{"formula": "(010)-oriented Na₃Zn₂SbO₆ surface", "sg": "C2/m", "xc": "r2SCAN", "specific surface energy [J/m²]": 0.91}
{"formula": "Sc6MgIr5", "sg": "Immm", "case": "(011) surface", "xc": "r2SCAN", "specific surface energy [J/m²]": 1.60}
{"formula": "petzite (Ag₃AuTe₂)", "case": "(211) surface plane", "xc": "r2SCAN", "remark": "perhaps lowered by a distortion", "specific surface energy [J/m²]": 0.30}
{"formula": "(210)-oriented Fe₈Ir surface", "sg": "I4/mmm", "xc": "r2SCAN", "specific surface energy [J/m²]": 2.60}
{"formula": "(001)-oriented C54 TiSi₂ surface", "xc": "PBEsol", "specific surface energy [J/m²]": 2.13}
{"formula": "Be2TeSe", "sg": "P-4m2", "case": "(112) surface", "xc": "r2SCAN+rVV10", "specific surface energy [J/m²]": 0.58}
{"formula": "(010)-oriented AgIn₂AsTe₂ surface", "sg": "Cc", "xc": "r2SCAN+rVV10", "specific surface energy [J/m²]": 0.36}
{"formula": "KInO", "sg": "C2/m", "case": "(11-1) surface", "xc": "r2SCAN+rVV10", "specific surface energy [J/m²]": 0.37}
{"formula": "(100)-oriented Sc₂S₃ surface", "sg": "Fddd", "xc": "r2SCAN", "specific surface energy [J/m²]": 0.55}
{"formula": "(105)-oriented ZrNi₂Si₂ surface", "sg": "I4/mmm", "case": "without spin polarization", "xc": "r2SCAN", "specific surface energy [J/m²]": 2.09}
{"formula": "(110)-oriented Sr₂FeAl₃O₈ surface", "sg": "P2₁", "xc": "r2SCAN", "specific surface energy [J/m²]": 1.36}
{"formula": "(303̄1)-oriented Sc₇P₃ surface", "sg": "P6₃mc", "xc": "r2SCAN", "specific surface energy [J/m²]": 1.38}
{"formula": "(331)-oriented Sr₈Ni surface", "sg": "Fm3̄m", "xc": "r2SCAN", "specific surface energy [J/m²]": 0.36}
{"formula": "Cs2SnSe3", "sg": "C2/m", "case": "(001) surface", "xc": "r2SCAN+rVV10", "specific surface energy [J/m²]": 0.24}
{"formula": "(100)-oriented Mo₅Cr₁₁ surface", "sg": "Pm", "xc": "r2SCAN+rVV10", "specific surface energy [J/m²]": 3.02}
{"formula": "(0001)-oriented Fe₇Ni₂ surface", "sg": "P3̄m1", "xc": "r2SCAN", "specific surface energy [J/m²]": 2.54}
{"formula": "AlSiP3", "sg": "Pnma", "case": "(001) surface", "xc": "r2SCAN", "specific surface energy [J/m²]": 0.75}
{"formula": "(011̄5)-oriented Sc₃Fe₇B₂ surface", "sg": "R3̄m", "xc": "r2SCAN", "specific surface energy [J/m²]": 2.31}
{"formula": "(0001)-oriented KScMo₂O₈ surface", "sg": "P3̄m1", "xc": "r2SCAN+rVV10", "specific surface energy [J/m²]": 0.35}
{"formula": "(001)-oriented Hf₃ZnN surface", "sg": "Cmcm", "xc": "r2SCAN", "specific surface energy [J/m²]": 2.15}
{"formula": "(110)-oriented Pb₂CrO₅ surface", "sg": "C2/m", "case": "without spin polarization", "xc": "r2SCAN", "specific surface energy [J/m²]": 0.30}
{"formula": "(110)-oriented Sn₅O₆ surface", "sg": "P2₁/c", "xc": "r2SCAN+rVV10", "specific surface energy [J/m²]": 0.70}
{"formula": "(101)-oriented Sc₂TiIr₅B₂ surface", "sg": "P4/mbm", "xc": "r2SCAN", "specific surface energy [J/m²]": 2.59}
{"formula": "(011̄5)-oriented TiCo₄Al₃ surface", "sg": "R3̄m", "xc": "r2SCAN", "specific surface energy [J/m²]": 2.61}
{"formula": "AlTi2V2N3", "sg": "P63/mmc", "case": "(10-10) surface", "xc": "r2SCAN", "specific surface energy [J/m²]": 1.83}
{"formula": "(123̄2)-oriented Mg₃WO₆ surface", "sg": "R3̄", "xc": "r2SCAN", "specific surface energy [J/m²]": 1.17}
{"formula": "(023)-oriented YSc₂Te surface", "sg": "Cmcm", "xc": "r2SCAN+rVV10", "specific surface energy [J/m²]": 1.21}
{"formula": "Tl2PbZrSe4", "sg": "C2/c", "case": "(310) surface", "xc": "r2SCAN+rVV10", "specific surface energy [J/m²]": 0.43}
{"formula": "(110)-oriented Ca₂La₂O₅ surface", "sg": "Cmce", "xc": "r2SCAN", "specific surface energy [J/m²]": 0.90}
{"formula": "(111)-oriented Ag₂Se surface", "sg": "P2₁2₁2₁", "xc": "r2SCAN+rVV10", "remark": "perhaps lowered by a distortion", "specific surface energy [J/m²]": 0.61}
{"formula": "Al2CS", "sg": "P-3m1", "case": "(0001) surface", "xc": "r2SCAN", "specific surface energy [J/m²]": 0.03}
{"formula": "(32̄1̄2)-oriented Sc₂Zr₅O₁₃ surface", "sg": "R3", "xc": "r2SCAN", "specific surface energy [J/m²]": 1.06}